Calculated properties

- alpha-Ge, substitutional potassium impurity (K_Ge): hybrid DFT (HSE06) (remark: a further charge may be stable; a charge may not be stable; this method missed its lab check) lowest stable charge state -3 e
- orthorhombic Sb2Se3 [Pnma], B on Sb's site, on the 4c site with 6 Se neighbours at a mean 2.95 Å: DD-RSH-CAM (remark: a further charge may be stable; a charge may not be stable; a lower state may be missing) lowest stable charge state -2 e
- zincblende GaAs [F-43m], interstitial cobalt (Co_i): DD-RSH-CAM (remark: a lower state may be missing; a further charge may be stable; this method missed its lab check) lowest stable charge state 0.00 e
- Ta3N5 [Cmcm], copper substituting for tantalum (Cu_Ta), Wyckoff position 8f, coordinated by 6 N at 2.09 Å on average: hybrid DFT (HSE06) (remark: a charge may not be stable; this method missed its lab check) lowest stable charge state -4 e
- In3AlAs4 [P-43m], interstitial W, an ordered alloy: r2SCAN+rVV10 with HSE06 band edges (remark: a lower state may be missing) lowest stable charge state 0.00 e
- 2H-WSe2 [P63/mmc], lead substituting for tungsten (Pb_W): r2SCAN+rVV10 with HSE06 band edges lowest stable charge state -2 e
- rhombohedral GeTe, ruthenium substituting for germanium (Ru_Ge): hybrid DFT (HSE06) (remark: a charge may not be stable; this method missed its lab check) lowest stable charge state -4 e
- trigonal Te [P3121], C on Te's site: DD-RSH-CAM (remark: a further charge may be stable; a charge may not be stable; this method missed its lab check) lowest stable charge state -2 e
- C-type Y2O3, interstitial platinum (Pt_i): DD-RSH-CAM (remark: a further charge may be stable; a lower state may be missing; the carriers may be the host's own; a charge may not be stable; this method missed its lab check) lowest stable charge state -3 e
- 4H-SiC [P63mc], Cu on C's site, on the 2a site with 4 Si neighbours at a mean 1.89 Å: r2SCAN with HSE06 band edges (remark: a further charge may be stable; a charge may not be stable; this method missed its lab check) lowest stable charge state -2 e
- gamma-InSe, interstitial tantalum (Ta_i): hybrid DFT (HSE06) (remark: a lower state may be missing; a further charge may be stable; this method missed its lab check) lowest stable charge state -1 e
- 2H-MoSe2, sodium substituting for molybdenum (Na_Mo): r2SCAN+rVV10 with HSE06 band edges (remark: a further charge may be stable) lowest stable charge state -2 e
- diamond cubic Si [Fd-3m], interstitial C: r2SCAN with HSE06 band edges (remark: a charge may not be stable; a lower state may be missing) lowest stable charge state -1 e
- 2H-WS2 [P63/mmc], cerium substituting for tungsten (Ce_W): r2SCAN+rVV10 with HSE06 band edges (remark: not checked against measurements) lowest stable charge state -2 e
- zinc-blende GeSi [F-43m], Li on Ge's site: r2SCAN with HSE06 band edges (remark: a charge may not be stable) lowest stable charge state -2 e
- α-Si3N4 [P31c], chromium substituting for silicon (Cr_Si), Wyckoff 6c, CN = 4 (N), d_avg = 1.74 Å: hybrid DFT (HSE06) (remark: a lower state may be missing; this method missed its lab check) lowest stable charge state -2 e